Computed values

Within r²SCAN+rVV10, the (11-20) surface of CsPbTlBr6 in P312 (15.1 Å film) is found to have an electron affinity χ of 5.21 eV. A sheet of SnAs (tin monoarsenide) in R3m, No. 160 (2 layers) was studied in DFT-LDA, where its electron affinity χ equals 4.46 eV. the Na2CuF4(010) surface in P21/c, No. 14 (4.6 Å film) was studied in DFT (PBEsol), where its electron affinity χ equals 4.37 eV. the BaCuBi(110) surface in I41md, No. 109 (5.0 Å film) was studied in HSE06 hybrid DFT, where its electron affinity χ equals 3.05 eV. A sheet of BaSeS in Cmcm, No. 63 (3 layers) was studied in HSE06+D3, where its electron affinity χ equals 3.09 eV. A sheet of Sn3ZnO4 in Amm2 (1 layer) was studied in DFT-LDA (remark: doubtful), where its electron affinity χ equals 2.68 eV. Within DFT (PBEsol), a (11-20) film of KYbS2 (about 8 Å thick, with Na for the outermost K) (remark: 4f levels left out) is found to have an electron affinity χ of 2.67 eV. A (110)-oriented surface of BiNbO4 (bismuth orthoniobate) in Cmc21, No. 36 (7.6 Å film) was studied in MS2, where its electron affinity χ equals 4.22 eV. the CdHg2S2Se(010) surface in Cmc21, No. 36 (3.6 Å film) was studied in N12-SX, where its electron affinity χ equals 3.73 eV. Within vdW-DF3-opt2, a sheet of Sn2PtSe6 in R-3 (2 layers) is found to have an electron affinity χ of 4.98 eV. the Ga3PAs2(110) surface in C2221, No. 20 (5.3 Å film) was studied in r2SCAN meta-GGA (remark: doubtful: the cells may differ in a second way, such as a distortion that only some of them made, so their differences needn't come from the stated change), where its electron affinity χ equals 3.46 eV. Within DFT-LDA, a sheet of PH4I in P4/nmm (2 layers) is found to have an electron affinity χ of 3.53 eV. The (100) surface of BeGeN2 in Pna21 (7.7 Å film) was studied in r2SCAN meta-GGA, where its electron affinity χ equals 3.98 eV. the rhombohedral perovskite barium cerium oxide(11-20) surface (12.5 Å film) was studied in r2SCAN meta-GGA, where its electron affinity χ equals 2.91 eV. Within DFT (PBEsol), the NaAcTe2(11-20) surface in R-3m, No. 166 (9.4 Å film) is found to have an electron affinity χ of 2.86 eV. Within DFT (PBEsol), the Y2LuScO6(010) surface in P21/c, No. 14 (8.2 Å film) is found to have an electron affinity χ of 2.35 eV. The neutral point defect V_Sn (next to 6 S) in a sheet of Sn4TeS7 (36-atom cell) was studied in r2SCAN meta-GGA (remark: doubtful), where its electron affinity χ equals 5.42 eV. Within r2SCAN meta-GGA, the BaVSn2F8(010) surface in P-1, No. 2 (16.5 Å film) is found to have an electron affinity χ of 2.41 eV. A sheet of Al2Te5 in C2/m, No. 12 (2 layers) was studied in HSE06+D3, where its electron affinity χ equals 3.52 eV. A (100) film of TlHF2 (about 9 Å thick (on the ordered crystal's own axes), with Cl for the outermost F) was studied in sX-LDA, where its electron affinity χ equals 4.69 eV. Within r²SCAN+rVV10, the (100) surface of Cu2GeSSe2 in Cmc21 (17.3 Å film) is found to have an electron affinity χ of 4.35 eV. the BaMgS2(010) surface in Pmmn, No. 59 (12.5 Å film) was studied in WC, where its electron affinity χ equals 2.64 eV. Within r2SCAN meta-GGA, the AcLaS4(010) surface in Cm, No. 8 (12.9 Å film) is found to have an electron affinity χ of 2.68 eV. Within DFT-LDA, the Rb3OI(11-20) surface in P63/mmc, No. 194 (7.7 Å film) is found to have an electron affinity χ of 1.60 eV.